Simulation summary

Q: What does r²SCAN give for Li2ZnSiS4 (I-4)?
A: The enthalpy of formation is -1.18 eV atom⁻¹.

Q: What does r²SCAN give for UIr (Cmcm)?
A: The enthalpy of formation is -0.68 eV atom⁻¹.